GGA-PBEsol gives Hf5Ru3 (space group P4/mmm) a DOS within ~0.2 eV of EF of 0.679 states/eV per atom, a Hill shear modulus of 87.17 GPa, a Hill-averaged Young's modulus of 224.3 GPa, a C11 of 331.5 GPa, a C12 of 104.4 GPa and a C13 of 112.8 GPa. HSE12+SOC gives WTiSiGe3 (space group C2) a DOS within ~0.2 eV of EF of 0.190 states/eV per atom. GGA-PBEsol gives Cu2 Fe1 Ni1 (space group No. 119) a DOS within ~0.2 eV of EF of 0.826 states/eV per atom, an average band velocity magnitude at EF of 2.803 10⁵ m/s, a spin polarization near EF of -62.07 %, a Hill shear modulus of 72.35 GPa, a Hill-averaged Young's modulus of 192.4 GPa and a C11 of 237.2 GPa. r²SCAN+SOC predicts that Ge2 Hf6 Ni1 (space group No. 189) (-0.5% uniaxial strain along [0001]) has a DOS within ~0.2 eV of EF of 0.781 states/eV per atom, a strain energy of 0.155 meV/atom and a longitudinal stress in uniaxial tension (+) or compression (−) of -0.469 GPa.